r²SCAN predicts that the (110) surface of V5MnFe4 (space group P4/mmm) (8.0 Å film) (remark: doubtful) has a surface energy γ of 2.37 J/m².